First-principles data

undercoordinated Si atom with three O neighbours near the interface in model 3 of SiO2 on Si(001), in the amorphous SiO2, 3.6 Å away from interface 2 / HSE (remark: one site in one model; shallow levels aren't counted) / thermodynamically stable charge state with the Fermi level at the Si valence band maximum 1 e / stable charge state at the Si CBM 0.00 e
Si dangling bond with two Si and one O back bonds near the Si(001)/HfSiO4 interface, 0.6 Å deep in Si, interface 2, bottom Si(001)/HfSiO4 interface / HSE (remark: one site in one model; shallow levels aren't counted) / thermodynamically stable charge state with the Fermi level at the Si valence band maximum 1 e / stable charge state at the Si CBM 0.00 e
an N vacancy near the interface of Si3N4 on Si(001), 0.2 Å into the amorphous Si3N4 from interface 2, at a site bonded to 3 Si / HISS (remark: one site in one model; shallow levels aren't counted; a nearby site is lower; a lower state of another sort isn't counted) / thermodynamically stable charge state with the Fermi level at the Si valence band maximum 3 e / stable charge state at the Si CBM -1 e